Calculated properties

At the DFT-r2SCAN level, YScAu2Si2 (P3m1) (at 8 GPa) shows a unit cell dimension a of 4.227 Å, a lattice parameter c of 6.927 Å, a density ρ of 9.046 g/cm³, a mean nearest-neighbour distance of 2.608 Å, a shortest Y–X distance (X in the first shell) of 2.884 Å and a longest Y bond length in the first coordination shell of 3.470 Å.
At the DFT-r2SCAN level, orthorhombic LaZrAgN (Cmcm) (under biaxial strain of +1% in the (100) plane) shows a unit cell dimension a of 3.487 Å, a b-axis length of 19.85 Å, a lattice parameter c of 4.597 Å, a density ρ of 7.348 g/cm³, a mean nearest-neighbour distance of 2.509 Å and a shortest Zr–X distance (X in the first shell) of 2.261 Å.